Computed values

ZrSiO4 (I41/amd), Al on Si's site next to Al on Si's site, charge -1, spin 1/2, about Cs symmetry, nucleus: Zr with 8 O at 2.08 to 2.32 Å, 2.22 Å from the atom with the most spin / DFT-HSE06 (remark: this charge is never the stable one; the isotropic part lacks core polarization) / anisotropic component (A∥ − A_iso)/2 of the ⁹¹Zr hyperfine tensor 0.55 MHz
4H-silicon carbide, Ru_Si center, 4H polytype, charge +1, spin 1/2, on the hexagonal site of Si, about C1 symmetry, nucleus: Si with 4 C at 1.88 to 1.90 Å, 3.12 Å from the atom with the most spin / r2SCAN on HSE06 geometries (remark: sensitive to the k-mesh) / N↑ − N↓ in the atom's Voronoi cell 0.015 electrons